AgGa3As2Se2 in P-4m2 (-1.2% (110) biaxial strain) was studied in HSE, where its strain perpendicular to the (110) plane equals 1.264 %.
Within r²SCAN, Li3NbO4 in I4/mmm (-1.5% biaxial strain in the (110) plane) is found to have a strain perpendicular to the (110) plane of 0.729 %.
Within r²SCAN, Ba2IrO4 in I4/mmm (-0.5% (110) biaxial strain) is found to have a strain perpendicular to the (110) plane of 0.377 %.
beryllium oxide (BeO) in P42/mnm (+1% (110) biaxial strain) was studied in r²SCAN, where its strain perpendicular to the (110) plane equals -0.507 %.
Y3Ru2Ni in P4/mmm (+1% (110) biaxial strain) was studied in r²SCAN, where its strain perpendicular to the (110) plane equals -0.889 %.
ZrWCoSi2 in I-4m2 (+1.5% (110) biaxial strain) was studied in r²SCAN, where its strain perpendicular to the (110) plane equals -0.974 %.
stannite Cu2CdSiTe4 in I-42m (+2% biaxial strain in the (110) plane) was studied in r²SCAN, where its strain perpendicular to the (110) plane equals -1.429 %.
RuIn3 in P42/mnm (+2.4% (110) biaxial strain) was studied in r²SCAN, where its strain perpendicular to the (110) plane equals -1.510 %.